{"compound": "ordered K0.5Na0.5I", "space_group": "R-3m", "method": "DFT-PBEsol", "formation energy [eV/atom]": -1.5}
{"compound": "IrCu", "space_group": "P-6m2", "method": "PET-OMAD-S (machine-learned potential)", "formation energy [eV/atom]": 0.1}
{"compound": "La2ZnHg", "space_group": "Fm-3m", "method": "SCAN", "remark": "doubtful: it includes the strain energy of another functional's geometry", "formation energy [eV/atom]": -0.5}
{"compound": "ordered Hf0.5Zr0.5Br4", "space_group": "P2", "method": "PET-OMAD-S+D3(BJ) (machine-learned potential)", "formation energy [eV/atom]": -1.7}
{"compound": "ordered Sc0.5Al0.5N", "space_group": "Pmmn", "method": "DFT-PBEsol", "formation energy [eV/atom]": -1.7}
{"compound": "MoSeTe", "space_group": "P6_3mc", "method": "DFT (LDA)", "formation energy [eV/atom]": -0.4}
{"compound": "ordered MgSi0.5Ge0.5N2", "space_group": "Pc", "method": "PET-OMat-S (machine-learned potential)", "formation energy [eV/atom]": -0.9}
{"compound": "Pb4S5Sn", "space_group": "Immm", "method": "DFT-r2SCAN", "formation energy [eV/atom]": -0.6}
{"compound": "ordered Hf0.75Ti0.25S2", "space_group": "P2/m", "method": "r2SCAN+D3(BJ)", "formation energy [eV/atom]": -1.8}
{"compound": "ordered Mg0.625Zn0.375", "space_group": "Amm2", "method": "DFT-r2SCAN", "formation energy [eV/atom]": 0.0}
{"compound": "ClFLi2", "space_group": "P4/mmm", "method": "r2SCAN+D3(BJ)", "formation energy [eV/atom]": -2.5}
{"compound": "CuLi2NaSe4Ti", "space_group": "P-42m", "method": "DFT-PBE", "formation energy [eV/atom]": -1.0}
{"compound": "AlGa4N3P2", "space_group": "R3m", "method": "MACE-MPA-0 (machine-learned potential)", "formation energy [eV/atom]": -0.4}
{"compound": "H6K2O6Sn", "space_group": "R-3", "method": "MACE-MPA-0 (machine-learned potential)", "formation energy [eV/atom]": -1.5}
{"compound": "ordered Hf0.25Zr0.5Ti0.25N", "space_group": "Cmmm", "method": "WC", "formation energy [eV/atom]": -1.9}
{"compound": "Pb3S4Sn", "space_group": "Pm-3m", "method": "DFT-PBE", "formation energy [eV/atom]": -0.5}
{"compound": "CSi", "space_group": "P6_3/mmc", "method": "DFT-PBE", "remark": "doubtful: it includes the strain energy of another functional's geometry", "formation energy [eV/atom]": 0.5, "experimental value": "CSi (β, F-43m): formation enthalpy = -65 kJ/mol (298.15 K)"}
{"compound": "ordered Mg0.4Zn0.6S0.6Se0.4", "space_group": "R3m", "method": "optB88-vdW", "remark": "doubtful: it includes the strain energy of another functional's geometry", "formation energy [eV/atom]": -1.1}
{"compound": "HfS4V", "space_group": "P2/m", "method": "DFT-PBE", "remark": "doubtful: it includes the strain energy of another functional's geometry", "formation energy [eV/atom]": -1.2}
{"compound": "Al9BaFe2", "space_group": "P6/mmm", "method": "DFT-PBE", "remark": "doubtful: it includes the strain energy of another functional's geometry", "formation energy [eV/atom]": -0.3}
{"compound": "Al3As2In3P3Sb", "space_group": "P31m", "method": "DFT (LDA)", "formation energy [eV/atom]": -0.3}
{"compound": "ordered K0.75Na0.25Au2", "space_group": "P3m1", "method": "PET-MAD-S 1.6 (machine-learned potential)", "formation energy [eV/atom]": -0.3}
{"compound": "ordered Sn0.5Si0.25Ge0.25O2", "space_group": "Immm", "method": "DFT-PBEsol", "formation energy [eV/atom]": -1.9}
{"compound": "Ti2Si3C5", "space_group": "P3m1", "method": "DFT-PBE", "formation energy [eV/atom]": -0.2}